Cs2LaScCd2S6 [#12], 1/1 superlattice / r²SCAN / mean nearest-neighbour (NN) distance of lanthanum for a coordination number of 6 2.913 angstrom / mean nearest-neighbour (NN) distance of scandium for a coordination number of 6 2.700 angstrom